Task: estimate the r2SCAN with HSE06 band edges result for an indium substitutional on zinc in zinkosite (ZnSO4) (growth conditions giving the lowest defect formation energy) (remark: further charges may be stable; By its imaginary polar vibration the perfect crystal would distort at 0 K, and these numbers are for the undistorted form).
Answer: defect formation energy at the valence band maximum (q = +1) -2.75 eV

Q: What does r2SCAN+U give for the 9R-CsNiF3 (10-11) surface (outermost layer Cs, subsurface F, from the bulk band edges)?
A: The ionization energy is 6.45 eV.

Q: What does r²SCAN give for the Sc3Co2Ge3 (010) surface (Cmcm, No. 63) (outermost layer 2 Sc, subsurface 2 Ge)?
A: The E_surf is 1.15 J m⁻².

Q: What does r2SCAN+rVV10 with HSE06 band edges give for a bromine substitutional on selenium in Ga2TeSe4 (I4/m, No. 87)?
A: The zero-phonon transition energy for hole capture by the q = 0 defect is 1.47 eV, the lattice relaxation energy for hole capture by the 0 charge state is 0.74 eV, the average vibrational quantum for hole capture by a center of charge 0 is 16 meV, the lower limit of the Huang-Rhys parameter for hole capture at q = 0 is 46.1, the classical barrier for nonradiative hole capture in charge state 0 is 0.18 eV and the free-to-bound emission peak (radiative hole capture, initial q = 0) is 0.72 eV.

Task: estimate the HSE06 result for the La2NiO3F2 (110) surface (Cccm, No. 66) (outermost layer F, subsurface Ni, from the bulk band edges).
Answer: ionization energy 5.75 eV

Task: estimate the HSE06 result for a vacancy of Si next to interstitial F in 4H-SiC (P63mc) (remark: v_Si–F_i can rearrange into a lower defect; v_Si can rearrange into a lower defect).
Answer: pair binding energy for V(Si)^-1 + F(i)^+1 ⇌ (V(Si)–F(i))^0 (positive if bound) 4.66 eV, pair binding energy for V(Si)^0 + F(i)^-1 ⇌ (V(Si)–F(i))^-1 (positive if bound) 3.36 eV, pair binding energy for V(Si)^-1 + F(i)^-1 ⇌ (V(Si)–F(i))^-2 (positive if bound) 2.20 eV and pair binding energy for V(Si)^-2 + F(i)^-1 ⇌ (V(Si)–F(i))^-3 (positive if bound) 1.72 eV

Q: What does r2SCAN+rVV10 with HSE06 band edges give for a strontium substitutional on silver in Ag2HgI4 (P-42m, No. 111) (chemical potentials set by the host's decomposition products)?
A: The formation energy with the Fermi level at midgap is 1.18 eV.

Task: estimate the r²SCAN result for the post-titanite CaGe2O5 (100) surface (outermost layer 2 O, subsurface Ca, from the bulk band edges).
Answer: CBM depth below vacuum 3.57 eV

Q: What does r²SCAN give for the Cu3Co(PO4)4 (10-1) surface (Pm, No. 6) (outermost layer 3 O, subsurface Cu)?
A: The work function φ is 8.03 eV.

Task: estimate the HSE06 result for copper at an interstitial site next to a calcium substitutional on aluminum in α-Al2O3 (R-3c, No. 167) (remark: the host may rearrange around Ca_Al–Cu_i(-2); shallow levels aren't counted).
Answer: lowest stable charge state -2 e

Q: What does r²SCAN give for the In8IrO8 (111) surface (Fm-3m, No. 225) (outermost layer 3 O, subsurface 4 In)?
A: The work function φ is 5.47 eV.

Q: What does r²SCAN give for a neutral P vacancy in CuTa2(P2O7)3 (P21/c) (site 4e at 0.19 0.6 0.34, P-rich)?
A: The unrelaxed defect formation energy is 15.35 eV and the change in total magnetic moment is 3 Bohr magnetons.

Task: estimate the r²SCAN result for the KPrF4 (100) surface (Pnma, No. 62) (outermost layer half a plane of F, subsurface 2 F and F, from the bulk band edges) (remark: 4f levels left out).
Answer: CBM depth below vacuum 0.31 eV

Q: What does r2SCAN+rVV10 with HSE06 band edges give for a fluorine substitutional on selenium in Mg2Cd2Te3Se (C2, No. 5)?
A: The (-1/+1) charge transition level above the VBM is 1.57 eV and the (-1/+1) charge transition level below the CBM is 0.75 eV.

Task: estimate the r2SCAN+rVV10 result for the Cs3Zr7BCl20 (0001) surface (R-3c, No. 167) (outermost layer 5 Cl (out of ZrCl12), subsurface 3 Zr, Cs3BCl6, Cl, 3 Zr and ZrCl12 and, on the other side, outermost layer Cl, subsurface ZrCl7 (out of ZrCl12) and 3 Zr).
Answer: surface energy γ̄ (mean of top and bottom surfaces) 0.37 J m⁻², occupied surface-state energy relative to the VBM 0.25 eV and average isotropic surface stress (positive = tensile) 0.1 N/m

Q: What does r2SCAN+rVV10 with HSE06 band edges give for a magnesium substitutional on aluminum in CH10AlFN2O6P2 (Cmcm, No. 63) (chemical potentials set by the host's decomposition products) (remark: further charges may be stable)?
A: The formation energy with the Fermi level at midgap is 1.01 eV.

Q: What does r²SCAN give for dilute-limit Ga incorporation in α-Hf (remark: it replaces Hf)?
A: The impurity solution energy relative to its pure element is -0.60 eV, the heat of solution ΔH_sol at the solubility limit is 0.80 eV and the ΔV on adding the solute is -8.6 Å³ per solute atom.

Task: estimate the r²SCAN result for the ordered Ga0.25Al0.75N (001) surface (Pm, No. 6) (outermost layer GaN, subsurface AlN, from the bulk band edges).
Answer: ionization energy 6.33 eV

Task: estimate the r²SCAN result for the ZrCo3B2 (10-11) surface (P6/mmm, No. 191) (outermost layer half a plane of Co, subsurface B).
Answer: E_surf 2.93 J m⁻²

Q: What does r2SCAN+rVV10 with HSE06 band edges give for C on P's site in CuIn3P2Te2 (P-4m2) (in the growth that favours it most)?
A: The formation energy with the Fermi level at midgap is 2.67 eV.

Task: estimate the r2SCAN+rVV10 with HSE06 band edges result for Al on Mg's site in Mg3Se2S (Cc) (site 4a at 0.0 0.24 0.51) (remark: further charges may be stable).
Answer: number of singly occupied orbitals in the +1 charge state 0.00 and number of singly occupied orbitals in the 0 charge state 1

Task: estimate the r²SCAN result for the AgAuZn2 (111) surface (Fm-3m, No. 225) (outermost layer half a plane of Ag, subsurface Zn).
Answer: E_surf 1.04 J m⁻²

Task: estimate the r²SCAN result for paired O-on-S and S-on-O antisites in MgS2O7 (P-1, No. 2) (charge: 0) (remark: ends as another defect, in which an exchanged atom lies far from the site that it was given).
Answer: defect formation energy E_form of a closely spaced antisite pair 9.00 eV

Q: What does r²SCAN give for the (110) surface of Mo5Ge3 (I4/mcm) (ending in 2 Ge over 2 Mo and, on the other side, ending in 2 Mo over Ge)?
A: The surface energy γ̄ (mean of top and bottom surfaces) is 1.87 J m⁻² and the average isotropic surface stress (positive = tensile) is 2.5 N/m.